{"compound": "COOH* → CO* + OH* on Rh(111)", "method": "r2SCAN+rVV10//rev-vdW-DF2", "remark": "not checked against measurements; the slab's lower magnetic state isn't used", "ΔE of reaction with adsorbates at infinite separation [eV]": -0.62}